Computed values

formula & case & theory & remark & enthalpy at 298 K relative to the separated reactants [kJ/mol] \\
\hline
reactant complex of the gas-phase reaction HfI4 + cyclo[NHSiH2NHSiH2] → Hf(cyclo[NSiH2NHSiH2])I3 + HI & singlet; second reactant: a molecular model of a silazane ring of two Si; surface modeled: silicon nitride & PBE0-D3(BJ)//ωB97X-D3(BJ) & not checked against measurements; a structure keeps a stray imaginary mode & -88.8 \\
pre-reaction adduct for gas-phase formation of MoH(O)F$_3$ and SiF(OSiH$_3$)$_3$ from MoOF$_4$ and SiH(OSiH$_3$)$_3$ & singlet; second reactant: a molecular model of a hydride; surface modeled: silica & PBE0-D3(BJ)//ωB97X-D3(BJ) & not checked against measurements & -50.9 \\
the product complex of the gas-phase ligand exchange ZrF4 + AlCl3 → ZrClF3 + AlCl2F & singlet & PBE0-D3(BJ)//ωB97X-D3(BJ) & not checked against measurements & -139.8 \\
pre-reaction complex of the gas-phase protolysis MoO$_2$Cl$_2$ + H$_2$O$_2$ → MoO$_2$(OOH)Cl + HCl & spin singlet & PBE0-D3(BJ)//ωB97X-D3(BJ) & not checked against measurements & -32.2 \\
reactant complex of the gas-phase abstraction Ru(EtCp)(dmpd) + OH → Ru(cyclo[C(CH2CH2)CHCHCHCH])(dmpd) + H2O & doublet; dmpd: 2,4-dimethylpentadienyl & PBE0-D3(BJ)//ωB97X-D3(BJ) & not checked against measurements & -126.1 \\
pre-reaction complex of the gas-phase protolysis MoOCl$_4$ + CH$_3$OH → MoO(CH$_3$O)Cl$_3$ + HCl & spin singlet & PW6B95-D3(BJ)//ωB97X-D3(BJ) & not checked against measurements & -63.0 \\
the product complex of the gas-phase ligand exchange ZnCl2 + Al(C2H5)3 → Zn(C2H5)Cl + Al(C2H5)2Cl & singlet & PW6B95-D3(BJ)//ωB97X-D3(BJ) & not checked against measurements & -166.1 \\
pre-reaction complex of the gas-phase protolysis AlF$_3$ + N$_2$H$_4$ → Al(NH$_2$NH)F$_2$ + HF & spin singlet & r²SCAN-D4//ωB97X-D3(BJ) & not checked against measurements & -174.7 \\